First-principles data

crystal  space group  case  method  remark  axial ⁹¹Zr hyperfine coupling b (A∥ = a + 2b) [MHz]
monoclinic ZrO2  P21/c  Cl on O's site next to Ga on Zr's site, charge -1, spin 1/2, on the O site with 3 Zr at a mean 2.09 Å, about C1 symmetry, nucleus: Zr with 7 O at 2.05 to 2.30 Å, 5.64 Å from the atom with the most spin  DD-PBE0 on HSE06 geometries  hardly checked against measurements for such a metal; this charge is never the stable one; the orbital term is left out, and may be large; the isotropic part lacks core polarization  0.41